DFT results

Calculations on Nb3Ta2O12 in Pbcn with r2SCAN meta-GGA yield a modulus of rigidity of 28.6 GPa, an elastic modulus of 75.4 GPa, a lateral contraction ratio ν of 0.32, a mass per unit volume of 4.46 g/cm3, a bulk modulus (K) of 66.4 GPa and a universal anisotropy of 0.51.
Experiment gives Y2S3 (δ, P21/m) a density of 3.87 g/cm³. With r2SCAN meta-GGA, we obtain for Y2S3 (yttrium sulfide) in Pnma a modulus of rigidity of 44.6 GPa, an elastic modulus of 113 GPa, a lateral contraction ratio ν of 0.27, a mass per unit volume of 4.20 g/cm3, a bulk modulus (K) of 82.2 GPa and a universal anisotropy of 0.28.
Calculations on GaHf2Te4 in C2/m with r2SCAN+rVV10 yield a modulus of rigidity of 20.9 GPa, an elastic modulus of 51.3 GPa, a lateral contraction ratio ν of 0.22, a mass per unit volume of 7.30 g/cm3, a bulk modulus (K) of 29.2 GPa and a universal anisotropy of 0.65.
With r2SCAN+rVV10, we obtain for C8H8OS2 in P21 a modulus of rigidity of 6.6 GPa, an elastic modulus of 16.8 GPa, a lateral contraction ratio ν of 0.28, a mass per unit volume of 1.59 g/cm3, a bulk modulus (K) of 12.6 GPa and a universal anisotropy of 0.63.
With r2SCAN+rVV10, we obtain for La4GeSeS2 in P2/m a modulus of rigidity of 42.3 GPa, an elastic modulus of 107 GPa, a lateral contraction ratio ν of 0.26, a mass per unit volume of 5.84 g/cm3, a bulk modulus (K) of 75.1 GPa and a universal anisotropy of 1.5.
With r2SCAN+rVV10, we obtain for Bi5InCa2 in I4/mmm a modulus of rigidity of 10.1 GPa, an elastic modulus of 28.3 GPa, a lateral contraction ratio ν of 0.40, a mass per unit volume of 8.71 g/cm3, a bulk modulus (K) of 47.8 GPa and a universal anisotropy of 2.4.
With r2SCAN meta-GGA, we obtain for Sn3In3Au4 in P3m1 a modulus of rigidity of 17.4 GPa, an elastic modulus of 48.5 GPa, a lateral contraction ratio ν of 0.40, a mass per unit volume of 10.5 g/cm3, a bulk modulus (K) of 76.9 GPa and a universal anisotropy of 0.69.
With r2SCAN+rVV10, we obtain for Bi4CaSr5 in C2/m a modulus of rigidity of 11.9 GPa, an elastic modulus of 31.2 GPa, a lateral contraction ratio ν of 0.31, a mass per unit volume of 5.50 g/cm3, a bulk modulus (K) of 24.3 GPa and a universal anisotropy of 3.6.
With r2SCAN meta-GGA, we obtain for Zn3NiLa4 in P4/mmm a modulus of rigidity of 13.6 GPa, an elastic modulus of 37.6 GPa, a lateral contraction ratio ν of 0.38, a mass per unit volume of 6.64 g/cm3, a bulk modulus (K) of 52.8 GPa and a universal anisotropy of 2.2.
Calculations on Zn6BaSi2 in P4/mmm with r2SCAN meta-GGA yield a modulus of rigidity of 37.6 GPa, an elastic modulus of 93.0 GPa, a lateral contraction ratio ν of 0.24, a mass per unit volume of 6.01 g/cm3, a bulk modulus (K) of 54.7 GPa and a universal anisotropy of 1.8.
Calculations on IrRh6Ti in Fm-3m with r2SCAN meta-GGA yield a modulus of rigidity of 163 GPa, an elastic modulus of 410 GPa, a lateral contraction ratio ν of 0.26, a mass per unit volume of 12.8 g/cm3, a bulk modulus (K) of 281 GPa and a universal anisotropy of 0.34.
With r2SCAN meta-GGA, we obtain for Sc6SbTe2 in Pnma a modulus of rigidity of 44.6 GPa, an elastic modulus of 111 GPa, a lateral contraction ratio ν of 0.25, a mass per unit volume of 5.00 g/cm3, a bulk modulus (K) of 73.1 GPa and a universal anisotropy of 0.32.